r2SCAN meta-GGA predicts that rhombohedral Mg1 O2 Zn1(10$\bar{1}$4) surface in R$\bar{3}$m has a surface energy σ of 0.96 J/m^2.

r2SCAN meta-GGA gives orthorhombic Eu1 In2 Rh1(041) surface in Cmcm a surface energy σ of 0.94 J/m^2.

r2SCAN meta-GGA predicts that orthorhombic B1 Pt8 Y2(131) surface in Amm2 has a surface energy σ of 1.63 J/m^2.

r2SCAN+rVV10 predicts that the (103) surface of Ta3W2 in I4/mmm has a surface energy σ of 3.53 J/m^2.

r2SCAN+rVV10 gives the (001) surface of In2BiAs in I-42d a surface energy σ of 0.63 J/m^2.

r2SCAN+rVV10 predicts that triclinic Cu2 Se3 Si1 Te1 Zn1(01$\bar{1}$) surface in P1 has a surface energy σ of 0.54 J/m^2.

r2SCAN+rVV10 gives the (010) surface of Na2ZnSiO4 in Pc a surface energy σ of 0.79 J/m^2.

r2SCAN meta-GGA gives the (001) surface of Mg(SCN)2 in C2/m a surface energy σ of 0.03 J/m^2.